First-principles data

1. Pb2HfSnO6 (space group P4/mmm): DFT (PBEsol) ρ 9.757 g/cm³, avg. NN distance rNN 2.207 Å, cell parameter a 4.109 Å, unit-cell parameter c 8.141 Å, ⟨d⟩ from the Sn site to its 6 NNs 2.042 Å
2. Sb2Te3, 2D form: HSE06 hybrid DFT VBM depth below vacuum 5.29 eV
3. Ba2LaIrO6 (space group R-3), +2.4% biaxial strain in the (0001) plane, other dimensions held: rSCAN net spin moment 0.20 μB/atom
4. ZnMnSeTe (space group R-3m), ferromagnetically ordered: DFT-LDA near-Fermi-level density of states (DOS, window half-width ≈ 0.4 eV) 0.571 states/eV per atom, spin polarization near EF -15.15 %, highest spin moment of any atom 3.768 μB
5. PbSi2C2Sn (space group Imm2): r2SCAN meta-GGA near-Fermi-level density of states (DOS, window half-width ≈ 0.2 eV) 0.266 states/eV per atom
6. AlBNP (space group P-6m2): DFT-LDA (remark: without LO-TO splitting) highest-frequency Γ mode without LO–TO splitting 1037 cm^-1
7. BiTe (space group P-3m1), +1.2% biaxial strain in the (0001) plane: PET-OMAD-S+D3(BJ) (machine-learned potential) strain-induced change in total energy 1.059 meV/atom, average in-plane stress (tensile positive) 0.443 GPa
8. CuGaCl4 (space group P2/m): r2SCAN meta-GGA (remark: doubtful) electron effective mass m* 0.69 mₑ
9. TiSiO4 (space group Cmmm): r2SCAN meta-GGA ρ 4.249 g/cm³, avg. NN distance rNN 1.822 Å, cell parameter a 6.223 Å, cell parameter along the b axis 6.292 Å, unit-cell parameter c 2.794 Å, ⟨d⟩ from the Ti site to its 6 NNs 1.943 Å
10. aluminum indium phosphide (Al3InP4) (space group P-43m), +1% (001) biaxial strain, out-of-plane dimension fixed: DFT (PBE) orientationally averaged effective hole mass (harmonic average) 0.338 mₑ
11. CaCu5-type LaNi5 (space group P6/mmm), +3% (11-20) biaxial strain, out-of-plane dimension fixed: DFT (PBEsol) spin polarization near EF -34.36 %, highest spin moment of any atom 0.342 μB, average in-plane stress (tensile positive) 9.071 GPa
12. ScInN2 (space group P3m1): DFT (PBE) VRH shear modulus G 48.12 GPa, E_VRH 128.4 GPa, elastic stiffness constant C11 211.9 GPa, elastic stiffness constant C12 109.7 GPa, elastic stiffness constant C13 93.96 GPa
13. Hf2N2S (space group P63/mmc): DFT-LDA orientationally averaged effective hole mass (harmonic average) 0.426 mₑ
14. cesium niobium tungsten oxide (CsNbWO6) (space group Imma), (100) plane strained biaxially by +3%: DFT (PBEsol) cell parameter a 7.228 Å, cell parameter along the b axis 7.597 Å, unit-cell parameter c 10.73 Å, ρ 5.700 g/cm³, avg. NN distance rNN 2.096 Å, shortest center-to-vertex distance in the Cs coordination polyhedron 3.340 Å
15. yttrium manganese iron oxide (Y2MnFeO6) (space group P-6m2), external pressure of 8 GPa: r2SCAN meta-GGA (remark: not the ground state) highest spin moment of any atom 3.632 μB
16. HgZnSSe (space group R3m), +1% biaxial strain in the (0001) plane: CHGNet 0.3.0 (machine-learned potential) volume per atom 25.1 Å³ per atom
17. lead hafnium titanium oxide (Pb2HfTiO6) (space group Fm-3m), (001) plane strained biaxially by +0.75%: DFT (PBEsol) ρ 9.385 g/cm³, avg. NN distance rNN 2.144 Å, shortest center-to-vertex distance in the Pb coordination polyhedron 2.840 Å, distance from lead to the furthest atom in its first coordination sphere 2.858 Å, strain component in the direction normal to (001) -0.492 %
18. silver copper iron fluoride (AgCu2FeF7) (space group C2/c): PBE+U highest spin moment of any atom 3.790 μB
19. Ta3WC4 (space group R-3m), -1% uniaxial strain along [0001]: rev-vdW-DF2 near-Fermi-level density of states (DOS, window half-width ≈ 0.2 eV) 0.336 states/eV per atom
20. K2AgBi (space group Cmcm): DFT (PBE) orientationally averaged effective hole mass (harmonic average) 1.279 mₑ
21. scandium gallium nitride (ScGaN2) (space group P-4m2): GLLB-SC electron effective mass m* 0.31 mₑ
22. rhenium molybdenum telluride (ReMoTe4), 2D form: r2SCAN+SOC near-Fermi-level density of states (DOS, window half-width ≈ 0.2 eV) 0.326 states/eV per atom
23. Ga4Al2P5As (space group Pmm2), -1.5% uniaxial strain along [010], other dimensions held: PBE0@PBE calculated min. direct gap 2.767 eV
24. NaTaO2S (space group P4/mmm): DFT (PBE) volume per atom 15.6 Å³ per atom